Simulation summary

Ga$_{4}$PAsSb$_{2}$ (#156), on the lattice of In4PAsSb2
functional: PBEsol
remark: doubtful
shear modulus (Hill average): 23.01 GPa
Young's modulus (Hill average): 48.45 GPa
elastic constant C11: 49.21 GPa
elastic constant C12: 8.27 GPa
elastic constant C13: -2.20 GPa
elastic constant C33: 56.34 GPa

Ba$_{2}$VNbO$_{6}$ (#123), +1.5% uniaxial strain along [001]
functional: MS2
remark: doubtful
largest spin moment on one atom: 1.630 μB

NbMo$_{2}$CrN$_{4}$ (#10)
functional: PBE
net magnetic moment: 0.08 μB per atom

Cs$_{4}$HfSnI$_{12}$ (#166)
functional: MS2
remark: doubtful: it includes the strain energy of another functional's geometry
formation energy: -1.28 eV per atom

Sr$_{2}$ZrSnO$_{6}$ (#87)
functional: PBEsol
remark: doubtful
hole mass (harmonic mean over directions): 2.342 m_e

ordered In$_{0.625}$Ga$_{0.375}$Se (#156)
functional: rev-vdW-DF2
calculated band gap: 0.15 eV

HfCrN2 (Imm2)
functional: PBE
remark: doubtful
density of states within about 0.2 eV of the Fermi level: 0.277 states/eV per atom
spin polarisation near the Fermi level: -49.68 %

BaCd$_{2}$S$_{3}$ (#65)
functional: PET-MAD-S 1.6 (machine-learned potential)
volume: 27.8 Å³ per atom

BST50 (#65), on the lattice of BaSrHf2O6
functional: PBE
remark: doubtful
hole mass (harmonic mean over directions): 1.330 m_e

Ni$_{7}$AuIn$_{4}$ (#10)
functional: SevenNet-l3i5 (machine-learned potential)
volume: 14.6 Å³ per atom

CoPb (#221)
functional: WC
volume: 17.1 Å³ per atom

BeCl2 (P-3m1), -1.6% uniaxial strain along [1-100]
functional: LDA
calculated smallest direct gap: 6.521 eV

Bi$_{2}$RuFeO$_{6}$ (#146), -0.5% biaxial strain in the (0001) plane
functional: PBEsol
calculated band gap: 0.00 eV

SnGe2Se3 (Cm), +1.5% shear strain between [001] and [010]
functional: PET-OMAD-S (machine-learned potential)
energy relative to the unstrained cell: 0.130 meV/atom
shear stress: 0.134 GPa

ordered CdSe$_{0.8}$Te$_{0.2}$ (#119)
functional: revPBE+D3(BJ)
lowest optical phonon at the zone centre (negative if imaginary): 20.42 cm⁻¹

ordered CrSe$_{0.5}$Te$_{0.5}$ (#38), -0.75% biaxial strain in the (100) plane
functional: MACE-MPA-0 (machine-learned potential)
volume: 21.2 Å³ per atom